Formula & Symmetry & Functional & Volume [Å³/atom] \\
\hline
rhombohedral Sc$_2$GeTe & R-3m, No. 166 & r²SCAN+rVV10 & 23.1 \\